First-principles data

When Mo(CO)6 adsorbed on a full inhibitor layer of trimethoxy(propyl)silane (bound by Si(nPr)(OMe)3 + H* → SiC5H13O2* + CH4O; 2.8 per nm²), less one molecule per cell, on a-SiO2 (4.1 OH/nm²) (supercell area of 1.45 nm²) is calculated with rev-vdW-DF2//r²SCAN+rVV10 (remark: not checked against measurements; one patch of a glass that a learned potential made; the slab has a lower form), the molecular adsorption energy (negative if bound) is -0.56 eV.